Calculated properties

tetragonal calcium platinum aluminum silicide CaPt₂AlSi (P4/nmm), (201) slab; r2SCAN meta-GGA; WF 3.71 eV
cubic Co-Ir compound Co₃Ir (Pm3̄m), (111) slab; r2SCAN meta-GGA; surface energy 2.24 J/m²
cubic calcium lead sulfide Ca₃PbS₄ (Pm3̄m); the study of doping limits (r2SCAN+rVV10, against HSE06's band edges); E_F − E_V at the p-type doping limit -1.85 eV; n-type doping limit below the conduction band minimum 0.71 eV
monoclinic hafnium carbide Hf₆C₅ (C2/m), spin-restricted; r2SCAN meta-GGA; density 12.51 g/cm3; atomization energy per atom 7.97 eV atom⁻¹; density of states at the Fermi level 0.206 per eV per atom
SrZnOTe (P63mc); HSE06+D3; theoretical E_g^dir 3.06 eV; theoretical E_gap with SO coupling 2.77 eV; density 5.49 g/cm3; energy above the convex hull of competing phases -9 meV/atom
tetragonal calcium platinum arsenide CaPt₅As (P4/mmm); r2SCAN meta-GGA; bulk modulus B_0 177 GPa
CaLa8Sc7O24 (P-1); HSE06 hybrid DFT; density 5.68 g/cm3; energy above the convex hull of competing phases 59 meV/atom
Ni16Ti7SbO32 (P-43m); DFT (PBEsol); highest magnetic moment on any atom 1.47 μB; saturation magnetisation μ_0M_s 0.00 T; energy gain of the FM state over the most stable alternative spin configuration -12 meV per magnetic atom